DFT results

Calculations on the reaction O-H* + SiH3(NiPr2) → O-SiH3* + HNiPr2 (first ligand exchange) on Si(100)-(2×1), with one OH and one H on each dimer, and every OH on the same side of the row (1.18 nm² cell) with transition-state theory on HSE06-D3(BJ)//r2SCAN+rVV10 (remark: r2SCAN+rVV10 missed its lab check on barriers) yield a log10(kf/s⁻¹) at 100 °C starting from the adsorbed pre-reaction complex of 6.5, a log10(kf/s⁻¹) at 200 °C starting from the adsorbed pre-reaction complex of 7.7, a log10(kf/s⁻¹) at 300 °C starting from the adsorbed pre-reaction complex of 8.5 and a log10(kf/s⁻¹) at 400 °C starting from the adsorbed pre-reaction complex of 9.0.

With ωB97M-V//ωB97X-D3(BJ), we obtain for the gas-phase DI channel e⁻ + YH2(NH2) → 2e⁻ + YH(NH2)⁺ + H (remark: not checked against measurements) a thermochemical threshold at 0 K of 8.86 eV.

Calculations on the transition state in the aqueous cleavage of the Hf-N bond of Hf(OH)3-NHHf(OH)3 (a cluster model of the oxidised surface of a nitride of Hf) by water (3 further explicit waters, in pure water, hydrolysis; at this point: Hf-N breaks) with ωB97M-V/SMD//B3LYP-D4 yield a WBI(Hf–N_leaving) of 0.06, an IAO charge on the central Hf atom of 1.78 e and an IAO charge on the leaving N of -0.99 e.

With r2SCAN+rVV10+SOC, we obtain for a double Se vacancy on adjacent sites of the same plane in free-standing monolayer 1T-PtSe2 (remark: such values missed their lab check) a trap level Et − Ev (+/0) of 0.04 eV, a donor ionization energy (+/0) of 1.35 eV, a (+1/0) charge transition level relative to the vacuum level of -5.71 eV, an acceptor ionization energy (0/-) of 1.26 eV, a trap depth Ec − Et (0/-) of 0.14 eV and a (0/-1) charge transition level relative to the vacuum level of -4.49 eV.